Calculated properties

## NaLi2Rh3S6 [R-3]
r²SCAN+rVV10 results
remark: doubtful: it includes the strain energy of another functional's geometry
formation energy referenced to the P-3m1 phases of LiRhS2 and NaRhS2: 14.97 meV atom⁻¹

## Y4PtIn3 (110) surface [P4/mmm], 5.0 Å thick film
PBEsol results
work function φ: 3.3 eV